Computed values

compound & symmetry & method & remark & energy of mixing from SrIn2O4 and SrGa2O4 in the Fd-3m structure [meV/atom] \\
\hline
GaInO4Sr & No. 74 & DFT (LDA) & doubtful: it includes the strain energy of another functional's geometry & 4.410 \\